optPBE-vdW predicts that Ag2F8IrPb (P2/m) (remark: doubtful: it includes the strain energy of another functional's geometry) has an E_f of -1.67 eV/atom.

r2SCAN+D3(BJ) gives C4Se6 (P2_1/c) (remark: doubtful: it includes the strain energy of another functional's geometry) an E_f of 0.56 eV/atom.